formula & space group & case & experiment & theory & remark & result \\
\hline
CrNbCSi & R3m & -0.8% biaxial strain in the (0001) plane & - & DFT-PBEsol & - & average volume per atom 12.1 Å3/atom \\
pyrite-type platinum diantimonide & Pa-3 & +3% biaxial strain in the (001) plane, other dimensions held & - & DFT-r2SCAN & - & mean NN distance 2.729 Å; shortest Pt–neighbor distance in the first coordination shell 2.729 Å; longest center-to-vertex distance in the Pt coordination polyhedron 2.765 Å \\
TiRuNi2Si8 & Cmmm & at 16 GPa & - & DFT-PBEsol & - & DOS within ~0.4 eV of E_F 0.280 states/eV per atom \\
tetragonal ScYN2 & P4/mmm & on the lattice of ScInN2 & - & DFT-PBE & without LO-TO splitting & highest phonon wavenumber at q = 0 (without LO–TO splitting) 542 1/cm \\
tetragonal NdFeSi & P4/nmm & -3% biaxial strain in the (001) plane & unstrained NdFeSi (PbFCl type, P4/nmm): saturation moment per atom = 0.467 μB & DFT-PBE & - & total magnetic moment per atom 1.05 μ_B/atom \\
tungsten diselenide (WSe2) & - & atomically thin sheet, on the lattice of WS2 & - & DFT-PBE & - & conduction band minimum below the vacuum level 3.45 eV \\
cubic ZnCdGa4O8 & F-43m & at 10 GPa & - & HSE06@PBE & - & calculated bandgap 3.94 eV \\
SbScSe2Te & R3m & - & - & DFT-r2SCAN & - & directionally averaged hole effective mass (harmonic mean) 0.470 m₀ \\
chromium germanium telluride (CrGeTe3) & - & atomically thin sheet, -1.2% biaxial strain in its plane & - & DFT (LDA) & - & max. atomic spin moment m_s 3.226 μ_B \\
orthorhombic TaNb3Bi4 & Pmm2 & - & - & DFT-PBE & - & average volume per atom 23.2 Å3/atom \\
orthorhombic FeRh3AsP2 & Pnma & - & - & DFT-PBE & - & total magnetic moment per atom 0.00 μ_B/atom \\
trigonal Ag2CuClBr2 & P3m1 & - & - & DFT-PBE & - & lattice constant a 3.934 Å; unit-cell parameter c 9.901 Å; mass density 5.939 g/cm^3; mean NN distance 2.766 Å \\
orthorhombic lead scandium niobate (Pb2ScNbO6) & Amm2 & - & - & DFT-PBEsol & - & average volume per atom 13.7 Å3/atom \\
MoSSe & P-3m1 & - & - & PET-OMAD-S+D3(BJ) (machine-learned potential) & - & E_f -0.89 eV atom⁻¹ \\
hexagonal Sn4AlInN2 & P-6m2 & - & - & PET-OMAD-S (machine-learned potential) & - & average volume per atom 19.3 Å3/atom \\
CdV2P4O14 & P-1 & - & - & DFT-r2SCAN & - & total magnetic moment per atom 0.19 μ_B/atom \\
tetragonal La2MnAlO6 & P4/mmm & at 2.5 GPa & - & DFT-PBEsol & doubtful & DOS within ~0.2 eV of E_F 0.208 states/eV per atom; electron spin polarization in an energy window around E_F -47.75 %; max. atomic spin moment m_s 3.115 μ_B \\
rhombohedral GaAlAsSb & R3m & at 1 GPa & - & DFT-PBE & without LO-TO splitting & highest phonon wavenumber at q = 0 (without LO–TO splitting) 320 1/cm \\
hexagonal Ge3Si3N8 & P-6 & - & - & DFT-PBEsol & - & E_f -0.68 eV atom⁻¹ \\
monoclinic SnSi2O6 & C2 & - & - & rigid-ion Morse (force field) & - & average volume per atom 14.8 Å3/atom \\
CdZnBr4 & - & atomically thin sheet & - & DFT (LDA) & - & VBM depth below vacuum 7.26 eV \\
orthorhombic cesium peroxide (CsO) & Immm & - & - & DFT-PBE & - & longest center-to-vertex distance in the Cs coordination polyhedron 3.200 Å \\
rhombohedral Y3AsSe3 & R3m & - & - & DFT-PBEsol & - & mass density 5.930 g/cm^3; mean NN distance 2.882 Å; lattice constant a 9.840 Å; unit-cell parameter c 5.795 Å; average nearest-neighbor distance at the 14-coordinate Y site 3.373 Å \\
tetragonal KMgSb & P4/nmm & -3% biaxial strain in the (001) plane & - & rSCAN & - & electron effective mass m* 0.18 m₀ \\